DFT results

Al [Fm-3m], free-standing 0.45 nm diameter [100] nanowire, 4 atoms per repeat / RPBE on rescaled r²SCAN geometries (remark: not checked against measurements; run without spin, though it may be magnetic) / energy ΔE above the bulk crystalline phase (T = 0 K): 1.139 eV/atom / excess energy per unit nominal surface area at 0 K: 1.25 J/m2
nickel monoaluminide [Pm-3m], isolated [110] wire in vacuum, 0.47 nm in diameter,, 6-atom Al3Ni3 repeat unit / RPBE on rescaled r²SCAN geometries (remark: not checked against measurements) / energy ΔE above the bulk crystalline phase (T = 0 K): 1.325 eV/atom / excess energy per unit nominal surface area at 0 K: 2.05 J/m2
tantalum [Im-3m], freestanding (110) thin film (t = 1.87 nm), 8-atomic-layer-thick film / r2SCAN (remark: not checked against measurements) / energy ΔE above the bulk crystalline phase (T = 0 K): 0.307 eV/atom / excess energy per unit nominal surface area at 0 K: 2.54 J/m2
cobalt aluminide [Pm-3m], isolated [110] wire in vacuum, 0.93 nm in diameter,, 24-atom Al12Co12 repeat unit / RPBE on rescaled PBEsol geometries (remark: not checked against measurements) / energy ΔE above the bulk crystalline phase (T = 0 K): 0.739 eV/atom / excess energy per unit nominal surface area at 0 K: 2.36 J/m2
tantalum nitride [P-6m2], freestanding (0001) thin film (t = 1.3 nm), 9-atomic-layer slab with two Ta-terminated surfaces / r2SCAN (remark: not checked against measurements; magnetic here, unlike the bulk, perhaps spuriously) / energy per atom relative to the bulk crystal at 0 K (excess atoms referenced to Ta metal): 0.346 eV/atom / surface energy per nominal area at 0 K (excess atoms referenced to Ta metal): 3.34 J/m2
rhodium [Fm-3m], isolated [100] wire in vacuum, 0.64 nm in diameter,, 9 atoms per unit cell / RPBE on rescaled r²SCAN geometries (remark: not checked against measurements) / energy ΔE above the bulk crystalline phase (T = 0 K): 1.279 eV/atom / excess energy per unit nominal surface area at 0 K: 2.34 J/m2
cobalt disilicide [Fm-3m], freestanding (100) thin film (t = 1.77 nm), 13-atomic-layer slab with two Si-terminated surfaces / PBEsol on rescaled r²SCAN geometries (remark: not checked against measurements) / excess energy with respect to bulk at 0 K with diamond-cubic silicon as the reference for surplus atoms: 0.158 eV/atom / surface energy per nominal area at 0 K (excess atoms referenced to diamond-cubic Si): 1.79 J/m2
iridium [Fm-3m], freestanding (110) thin film (t = 0.41 nm), 3-atomic-layer-thick film / RPBE on rescaled r²SCAN geometries (remark: not checked against measurements) / energy ΔE above the bulk crystalline phase (T = 0 K): 1.152 eV/atom / excess energy per unit nominal surface area at 0 K: 2.59 J/m2
palladium silicide [P-62m], freestanding (0001) thin film (t = 0.9 nm), 5-atomic-layer slab, Pd/Si termination on both sides, each cut 1.75 Å above the adjacent Pd/Si layer / r2SCAN (remark: not checked against measurements) / excess energy with respect to bulk at 0 K with diamond-cubic silicon as the reference for surplus atoms: 0.282 eV/atom / surface energy per nominal area at 0 K (excess atoms referenced to diamond-cubic Si): 1.43 J/m2
Ru [P63/mmc], free-standing 1.71 nm thick (0001) film, 8 atomic layers / PBEsol on rescaled r²SCAN geometries (remark: not checked against measurements) / energy ΔE above the bulk crystalline phase (T = 0 K): 0.298 eV/atom / excess energy per unit nominal surface area at 0 K: 3.04 J/m2
Ru2Si [Pnma], freestanding (001) thin film (t = 0.62 nm), 10-atomic-layer slab, Si-terminated on both sides, unrelaxed spacing of 0.24 Å to the subsurface Ru layer / PBEsol on rescaled r²SCAN geometries (remark: not checked against measurements) / excess energy with respect to bulk at 0 K with diamond-cubic silicon as the reference for surplus atoms: 0.546 eV/atom / surface energy per nominal area at 0 K (excess atoms referenced to diamond-cubic Si): 2.09 J/m2
IrAl [Pm-3m], isolated [110] wire in vacuum, 0.57 nm in diameter,, 8-atom Al4Ir4 repeat unit / RPBE on rescaled r²SCAN geometries (remark: not checked against measurements) / energy ΔE above the bulk crystalline phase (T = 0 K): 1.455 eV/atom / excess energy per unit nominal surface area at 0 K: 2.41 J/m2